{"compound": "Ti2GaN MAX phase", "system": "neutral titanium vacancy, Ti-rich", "method": "r²SCAN", "ΔEf [eV]": 3.28}
{"compound": "Y2MoO6", "space_group": "I41/acd", "system": "neutral Y vacancy, Y-rich", "method": "r²SCAN", "ΔEf [eV]": 13.36}
{"compound": "CuGa2O(SeO3)3", "space_group": "Pmna, no. 53", "system": "neutral oxygen vacancy, site 8i at 0.21 0.18 0.11, O-rich", "method": "r²SCAN", "ΔEf [eV]": 2.19}
{"compound": "NiP4O11", "space_group": "P21/c", "system": "neutral P vacancy, site 4e at 0.33 0.63 0.04, P-rich", "method": "r2SCAN+U", "ΔEf [eV]": 9.86}
{"compound": "SrIrO4", "space_group": "C2/c, no. 15", "system": "neutral iridium vacancy, Ir-rich", "method": "r²SCAN", "ΔEf [eV]": 5.03}
{"compound": "chalcopyrite CaGeN2", "system": "neutral nitrogen vacancy, N-rich", "method": "r²SCAN", "ΔEf [eV]": 2.89}
{"compound": "Rh8Zn5B4", "space_group": "Cmmm", "system": "neutral B vacancy, B-rich", "method": "r²SCAN", "ΔEf [eV]": 0.88}
{"compound": "majindeite (Mg2Mo3O8)", "system": "neutral oxygen vacancy, site 2a at 0 0 0.05, O-rich", "method": "r2SCAN+U", "remark": "may be in an excited spin state", "ΔEf [eV]": 4.48}
{"compound": "γ-Sr2GeSe4", "system": "neutral selenium vacancy, site 4b at 0.25 0.08 0.81, Se-rich", "method": "r2SCAN+rVV10", "ΔEf [eV]": 1.83}
{"compound": "Sc2Ti2GeSi", "space_group": "P4mm, no. 99", "system": "neutral germanium vacancy, Ge-rich", "method": "r²SCAN", "ΔEf [eV]": 3.71}
{"compound": "inverse spinel NiAl2O4", "space_group": "P4_122, no. 91", "system": "neutral oxygen vacancy, site 8d at 0.01 0.27 0.74, O-rich", "method": "r2SCAN+U", "ΔEf [eV]": 6.34}
{"compound": "Ti5NbC6", "space_group": "C2/m, no. 12", "system": "neutral niobium vacancy, Nb-rich", "method": "r²SCAN", "ΔEf [eV]": 6.31}
{"compound": "ScZn12", "space_group": "I4/mmm, no. 139", "system": "neutral zinc vacancy, site 8f at 0.25 0.25 0.25, Zn-rich", "method": "r²SCAN", "ΔEf [eV]": 0.57}
{"compound": "stannite Cu2ZnSiTe4", "space_group": "I-42m, no. 121", "system": "neutral tellurium vacancy, Te-rich", "method": "r2SCAN+rVV10", "ΔEf [eV]": 2.70}
{"compound": "HoBe13", "space_group": "Fm-3c, no. 226", "system": "neutral holmium vacancy, Ho-rich", "method": "r²SCAN", "ΔEf [eV]": 5.09}
{"compound": "CaLu2O4", "space_group": "Pnma, no. 62", "system": "neutral oxygen vacancy, site 4c at 0.37 0.25 0.52, O-rich", "method": "r²SCAN", "ΔEf [eV]": 7.01}
{"compound": "EuCd2P2", "space_group": "P-3m1", "system": "neutral P vacancy, P-rich", "method": "r²SCAN", "ΔEf [eV]": 2.58}
{"compound": "CaCo2Ge2", "space_group": "I4/mmm, no. 139", "system": "neutral germanium vacancy, Ge-rich", "method": "r²SCAN", "ΔEf [eV]": 2.90}
{"compound": "CuGaTeSe", "space_group": "Cc, no. 9", "system": "neutral selenium vacancy, Se-rich", "method": "r2SCAN+rVV10", "ΔEf [eV]": 2.93}
{"compound": "Sc3AgAu2", "space_group": "P4/mmm", "system": "neutral Sc vacancy, site 1a at 0 0 0, Sc-rich", "method": "r²SCAN", "ΔEf [eV]": 1.73}
{"compound": "Sr2CuFeO3S", "space_group": "P4/nmm, no. 129", "system": "neutral sulfur vacancy, S-rich", "method": "r²SCAN", "ΔEf [eV]": 3.19}
{"compound": "In3AlSb4", "space_group": "P-43m", "system": "neutral In vacancy, In-rich", "method": "r2SCAN+rVV10", "ΔEf [eV]": 2.68}
{"compound": "G-La2Si2O7", "space_group": "P21/c", "system": "neutral Si vacancy, site 4e at 0.41 0.51 0.68, Si-rich", "method": "r²SCAN", "ΔEf [eV]": 12.54}
{"compound": "YBO2Se", "space_group": "Cmc21", "system": "neutral Y vacancy, Y-rich", "method": "r²SCAN", "ΔEf [eV]": 9.79}
{"compound": "Bi5S7", "space_group": "C2/m, no. 12", "system": "neutral sulfur vacancy, site 4i at 0.05 0 0.78, S-rich", "method": "r2SCAN+rVV10", "remark": "Another defect let the crystal relax to a form that is 8 meV per atom lower, so the crystal may be unstable, though in a metal so small a gain may come from the sampling of k-points", "ΔEf [eV]": -0.97}
{"compound": "Cr2(PO4)(P2O7)", "space_group": "C2/c", "system": "neutral P vacancy, site 4e at 0 0.04 0.25, P-rich", "method": "r2SCAN+U", "ΔEf [eV]": 10.00}
{"compound": "BaSr2GaO4F", "space_group": "I4/mcm, no. 140", "system": "neutral fluorine vacancy, F-rich", "method": "r²SCAN", "ΔEf [eV]": 6.89}
{"compound": "Ti2AlN MAX phase", "system": "neutral titanium vacancy, Ti-rich", "method": "r²SCAN", "ΔEf [eV]": 3.63}
{"compound": "BiCuOTe", "space_group": "P4/nmm, no. 129", "system": "neutral copper vacancy, Cu-rich", "method": "r²SCAN", "ΔEf [eV]": -0.24}
{"compound": "ZrRuAs", "space_group": "P-62m, no. 189", "system": "neutral zirconium vacancy, Zr-rich", "method": "r²SCAN", "ΔEf [eV]": 2.20}
{"compound": "tetragonal double perovskite Cs2AgAuCl6", "system": "neutral chlorine vacancy, site 8h at 0.27 0.27 0, Cl-rich", "method": "r2SCAN+rVV10", "ΔEf [eV]": 1.92}
{"compound": "graţianite (Bi2MnS4)", "system": "neutral sulfur vacancy, site 4i at 0.17 0 0.68, S-rich", "method": "r²SCAN", "ΔEf [eV]": 1.99}